DFT results

Cu3Ba2O4Cl2 (I4/mmm), +2.25% [001]/[100] shear strain | r2SCAN | density of states within about 0.4 eV of the Fermi level 0.294 states/eV per atom | energy relative to the unstrained cell 0.456 meV/atom | shear stress 0.334 GPa
Sn2MoTaS8 (Pmm2), biaxial ε∥ = +1%, (010) plane | PBE+D3(BJ) | density of states within about 0.4 eV of the Fermi level 0.401 states/eV per atom | energy relative to the unstrained cell 1.680 meV/atom | mean in-plane stress, positive in tension 1.358 GPa
ReMo3S8 (P-6m2), under uniaxial strain of +2% in the [11-20] direction, other dimensions fixed | rev-vdW-DF2 | density of states within about 0.4 eV of the Fermi level 0.262 states/eV per atom
Al5ZrC6 (C2/m) | r2SCAN | density of states within about 0.4 eV of the Fermi level 0.502 states/eV per atom